La2Ge2Te (space group R-3m) by hybrid DFT (HSE06) (remark: without LO-TO splitting) → highest Γ-point phonon frequency 166 1/cm
CsSnSbBr6 (space group No. 149) by DFT-PBEsol (remark: without LO-TO splitting) → highest Γ-point phonon frequency 172 1/cm